| Formula | Space group | Case | Method | Remark | Defect formation energy [eV] |
|---|---|---|---|---|---|
| BaCu2Al3 | Cmcm | neutral Ba vacancy (VBa), 24-atom cell, from the pure elements | PET-OMat-S (machine-learned potential) | - | 1.97 |
| Ge4Si11C | Cm | neutral Ge vacancy (VGe) (site 2 of 4), 32-atom cell, from the pure elements | DFT-HSE06 | doubtful: it includes the strain energy of another functional's geometry | 3.27 |